DFT results

Pca2₁ ZrO2 with Ba on 3.12% and Nb on 6.25% of the cation sites, 0 GPa, one Zr29Nb2BaO64 quasirandom supercell, spatially uniform +P to −P switching, tetragonal pathway; DFT-LDA (remark: not checked against measurements); total energy change on polarization reversal with the dopant configuration frozen -6.1 meV per formula unit; half the switched polarization along c 56.8 μC cm⁻²
Pca2₁ Hf0.5Zr0.5O2 with Sr on 6.25% and Nb on 12.5% of the cation sites, all stresses relaxed to zero, one SQS model Hf13Zr13Nb4Sr2O64, homogeneous (not domain-wall) switching with polar and spacer layers swapped; r2SCAN+rVV10 (remark: not checked against measurements); total energy change on polarization reversal with the dopant configuration frozen 5.9 meV per formula unit; half the switched polarization along c 50.9 μC cm⁻²